{"formula": "Cl⁺ fragment ion production via e⁻ + AlClBr → AlBr + Cl⁺ + 2e⁻ in the gas phase", "xc": "CCSD(T)//ωB97X-D3(BJ)", "remark": "not checked against measurements", "thermochemical onset at 0 K [eV]": 15.88}
{"formula": "the gas-phase reaction In(hfac)3 → In(hfac)2 + hfac", "case": "hfac: hexafluoroacetylacetonato", "xc": "a collision-limit estimate on ωB97M(2)//PBE0-D3(BJ)", "remark": "not checked against measurements", "upper limit of log10 k∞ (k∞ in s⁻¹) at 200 °C": -21.5, "upper limit of log10 k∞ (k∞ in s⁻¹) at 300 °C": -13.9, "upper limit of log10 k∞ (k∞ in s⁻¹) at 400 °C": -8.5}
{"formula": "gas-phase dissociative ionization e⁻ + CoCp2 → CoCp⁺ + Cp + 2 e⁻", "xc": "r²SCAN-D4//ωB97X-D3(BJ)", "remark": "not checked against measurements; a ground state's spin is unsure", "thermochemical onset at 0 K [eV]": 10.70}
{"formula": "Cu(111) with an adatom", "case": "added Cu atom (originally bonded to 3 Cu) carrying 1 Cl and 1 NH3, cell area 1.37 nm²", "xc": "r²SCAN+rVV10", "remark": "a state may be metastable", "Bader charge q of the copper atom [e]": 0.41, "total Bader charge on the ligands [e]": -0.47, "displacement of the Cu atom away from the surface [Å]": 0.05, "d_min(Cu–surface) [Å]": 2.40, "number of surface atoms still bonded to the Cu atom": 3}